First-principles data

Calculations on the gas-phase ion-pair formation e⁻ + EtOH → C2H5⁺ + OH⁻ + e⁻ (parent molecule: ethanol) with B2GP-PLYP-D3(BJ)//ωB97X-D3(BJ) (remark: not checked against measurements) yield a thermodynamic threshold energy at 0 K of 10.22 eV. With ωB97M-V//ωB97X-D3(BJ), we obtain for the gas-phase dissociation MoCl4(NMe2)⁻ → MoCl3(NMe2)⁻ + Cl (remark: not checked against measurements; far from the other functionals) a dissociation energy at 0 K of 3.66 eV. Calculations on the band of the antisymmetric deformation of CH3 bonded to N (mixed with the antisymmetric deformation of CH3 bonded to C; scissor of CH2 bonded to C and N; 10 modes per cell) at the reacting site after the step Hf(NEtMe)4 → Hf(NEtMe)3* + NEtMe* on bare Si(100), with buckled dimers (p(2×2)) (1.2 nm² cell) with DFT-PBEsol (remark: not checked against measurements; the product may have lower forms) yield an IR intensity per cell from the dynamic dipole normal to the surface of 13 km/mol. With DFT-r2SCAN, we obtain for diffusion of Ti-site Mo via Ti vacancies in hexagonal close-packed Ti (path: the lowest for long-range travel) a migration barrier of 0.40 eV.